Simulation summary

With hybrid DFT (HSE06), we obtain for monoclinic La4Al4SeS (No. 12) a density of states N(E) averaged over approximately EF ± 0.4 eV of 0.305 states/eV per atom, a Voigt–Reuss–Hill shear modulus of 48.65 GPa, a Hill-averaged Young's modulus of 118.0 GPa, a largest normal-mode wavenumber at the simulation cell's Brillouin-zone center of 412.5 cm⁻¹, a ΔE_mix vs. R-3m La2Al2Se and R-3m La2Al2S of 2.348 meV per atom and a νH of 0.213. With hybrid DFT (HSE06), we obtain for monoclinic SrCaY2Au4Zn4 (No. 12) (biaxial ε∥ = -2.4%, (001) plane) (remark: doubtful: the average over energy may be far from the value at the Fermi level itself, and can even change the other way) a density of states N(E) averaged over approximately EF ± 0.4 eV of 0.515 states/eV per atom. With WC, we obtain for Hf2VMoGa2 (P-4m2) a density of states N(E) averaged over approximately EF ± 0.4 eV of 0.661 states/eV per atom. Calculations on monoclinic PdTaNbS4Se2 (No. 8) with SCAN+rVV10 yield a density of states N(E) averaged over approximately EF ± 0.4 eV of 0.147 states/eV per atom and a ΔE_mix vs. C2/m PdTa2S4Se2 and C2/m PdNb2S4Se2 of -0.096 meV per atom.